Task: estimate the HISS result for W on Hf's site next to a vacancy of O in monoclinic HfO2 (P21/c) (on the O site with 4 Hf neighbours at a mean 2.20 Å, net spin 1 μB at charge +1 and 2 μB at charge 0) (remark: such values missed their lab check).
Answer: relaxation energy in charge state +1, from the equilibrium geometry of charge state 0 0.89 eV, Huang–Rhys factor for lattice relaxation after the charge-state change 0 → +1, evaluated in charge state +1 20, ħΩ (charge +1, +1/0 configuration coordinate) 36 meV, relaxation energy in charge state 0, from the equilibrium geometry of charge state +1 0.90 eV, Huang–Rhys factor for lattice relaxation after the charge-state change +1 → 0, evaluated in charge state 0 21 and ħΩ (charge 0, +1/0 configuration coordinate) 35 meV